hydroxylated monoclinic HfO2(-111), with 2.3 terminal OH and 2.3 bridging OH per nm², O atom (bonded to C and Si, and to Hf of the surface; one of 2 alike) of intact adsorbed Si(OEt)4, coverage 0.76 per nm²; r²SCAN ΔSCF on r²SCAN+rVV10 geometries (remark: its lab check passed, but had no case like this); core-level O 1s binding energy (from the vacuum level of the adsorbate-free surface, calibrated to one measured line): 536.75 eV; core-level O 1s binding-energy shift (relative to the substrate's own line): 1.54 eV; initial-state part of the O 1s shift (relative to the substrate's own line): 0.63 eV; final-state (screening) part of the O 1s shift (relative to the substrate's own line): 0.91 eV